## Si-C bond scission of Si(OH)3-C6H5 by water in aqueous solution (cluster model of an as-made or plasma-exposed low-k film), +3 explicit H2O, pure H2O, direct, no adduct
LC-ωPBE-D3(BJ)/SMD//B3LYP-D4 results
remark: this method missed its lab check; the change with temperature is unreliable
log10(k_Eyring/s⁻¹) per bond at 80 °C in pure water: -13.3
log10(k_Eyring/s⁻¹) per bond at 160 °C in pure water: -10.2

## the aqueous cleavage of the Si-Ge bond of Si(GeH3)(OH)2-GeH3 (a cluster model of SiGe) by HF with HCl, 3 further explicit waters, etchant at 1 mol/L, its parts already together, associative path
r2SCAN-D4/SMD//B3LYP-D4 results
remark: this method missed its lab check; the change with temperature is unreliable; ωB97M-V's barriers for Ge and SiGe are far above those from measured etch rates
base-10 logarithm of the per-bond Eyring rate in s⁻¹ at 80 °C and a pre-associated etchant concentration of 1 mol L⁻¹: 0.6

## oxidation of the Si–Ge bond in SiGe (modeled by the cluster SiH(GeH3)(OH)-GeH3) by H2O2 combined with HF in aqueous solution, stepwise oxidation by 1 molar preassociated etchant with 3 added explicit waters
ωB97M-V/C-PCM//B3LYP-D4 results
remark: this method missed its lab check; the change with temperature is unreliable; ωB97M-V's barriers for Ge and SiGe are far above those from measured etch rates
base-10 logarithm of the per-bond Eyring rate in s⁻¹ at 80 °C and a pre-associated etchant concentration of 1 mol L⁻¹: -0.5

## water-induced Si–N bond scission in aqueous Si(OH)3-N(CH3)SiH3 (a molecular model of SiCN), in neat water with 3 additional explicit waters, associative route
LC-ωPBE-D3(BJ)/SMD//B3LYP-D4 results
remark: this method missed its lab check; the change with temperature is unreliable; ωB97M-V's Si-N barriers are far below those from measured etch rates
log10(k_Eyring/s⁻¹) per bond at 80 °C in pure water: -0.5
log10(k_Eyring/s⁻¹) per bond at 160 °C in pure water: 0.5